Calculations on ordered Ge₀.₅Si₀.₅C [P3m1] with GGA-PBEsol yield a lowest zone-center optical phonon frequency (negative if imaginary) of 201.8 1/cm, an orientationally averaged electronic relative permittivity ε_r,∞ of 7.578, a long-wavelength index of refraction (isotropic average) of 2.753 and a n_e − n_o of 0.081. Calculations on RhMn₃N [Pm3̄m] with LDA yield an a-axis lattice constant of 3.678 Å, a theoretical density of 9.402 g cm⁻³, an average nearest-neighbour interatomic distance of 1.991 Å, a shortest Mn nearest-neighbour distance of 1.839 Å and a maximum first-shell Mn–neighbour separation r_max of 1.839 Å.